Calculated properties

Formula, Case, Functional, Remark, Lowest principal static permittivity, Middle principal static permittivity, Highest principal static permittivity
lead-doped TiO2 anatase with interstitial hydrogen (1 Pb in place of Ti and 2 H_int in 16 formula units), "most stable configuration found, cell and ions fully relaxed, C2 symmetry, ideal anatase axes (a ≤ b), single-domain response at fixed strain, T = 0 K", DFT-LDA, the same calculation in r2SCAN+rVV10 missed its lab check, 26.5, 38.6, 40.9
KTaO3 perovskite, "film orientation: (111), biaxial strain: -2%, SG: R-3m, axes: pseudocubic a ≤ b ≤ c, T: 0 K, single domain, constant strain", r2SCAN+rVV10 with PBEsol's Born charges and ε∞, this method missed its lab check; the soft mode is very sensitive to the pseudopotentials, 95.7, 95.7, 139
perovskite SrTiO3 with 6 Ba for Sr and 6 Zr for Ti in 8 formula units, "one quasi-random cell, stress-free, space group Cm, pseudocubic axes a ≤ b ≤ c, single domain at 0 K and fixed strain", DFT-LDA, "the same calculation in r2SCAN+rVV10 missed its lab check; the cell is polar, so this may be a frozen ferroelectric's response; omits the quantum motion that keeps real SrTiO3 non-polar", 42.6, 61.6, 73.3
perovskite CaTiO3 with 1 In for Ti and 1 Ta for Ti in 8 formula units, "lowest arrangement found, stress-free, space group P1, pseudocubic axes a ≤ b ≤ c, single domain at 0 K and fixed strain", DFT-LDA, "the same calculation in r2SCAN+rVV10 missed its lab check; the cell is polar, so this may be a frozen ferroelectric's response; r2SCAN+rVV10 overestimates undoped CaTiO3's permittivity", 84.8, 136, 192
"BaTiO3 in the perovskite structure with 1 Na and 1 F substituting for Ba and O, respectively, per 8 f.u.", "stress-free monoclinic cell (Cm), most stable ordering examined, a ≤ b ≤ c in pseudocubic notation, constant-strain values for one domain at 0 K", DFT-LDA, "the same calculation in r2SCAN+rVV10 missed its lab check; functionals disagree over twofold along one direction; functionals give different space groups; the cell is polar, so this may be a frozen ferroelectric's response", 36.9, 136, 239